{"formula": "a-Si₂₅.₈Ba₁₆.₅O₃₆.₉N₂₀.₈", "xc": "r2SCAN+rVV10", "remark": "a learned potential made the glass", "ρ [g cm⁻³]": 4.071, "modulus of elasticity in tension [GPa]": 67.8, "average number of nearest neighbors per cation": 5.25, "bond length (mean) [angstrom]": 2.302, "formation energy per atom (E_form) [eV atom⁻¹]": -2.43}
{"formula": "amorphous Sn63Si27Zn10 oxide", "xc": "r2SCAN+rVV10", "remark": "a learned potential made the glass", "ρ [g cm⁻³]": 5.238, "modulus of elasticity in tension [GPa]": 96.7, "average number of nearest neighbors per cation": 5.12, "bond length (mean) [angstrom]": 1.964, "formation energy per atom (E_form) [eV atom⁻¹]": -2.02}
{"formula": "amorphous Sb43Se57", "xc": "r2SCAN+rVV10", "remark": "a learned potential made the glass", "ρ [g cm⁻³]": 5.302, "modulus of elasticity in tension [GPa]": 20.6, "⟨CN⟩": 2.60, "formation energy per atom (E_form) [eV atom⁻¹]": -0.176}
{"formula": "amorphous Si42Al23Zr23B12 oxide", "xc": "r2SCAN+rVV10", "remark": "a learned potential made the glass", "ρ [g cm⁻³]": 3.006, "modulus of elasticity in tension [GPa]": 77.6, "average number of nearest neighbors per cation": 4.38, "bond length (mean) [angstrom]": 1.789, "formation energy per atom (E_form) [eV atom⁻¹]": -3.08}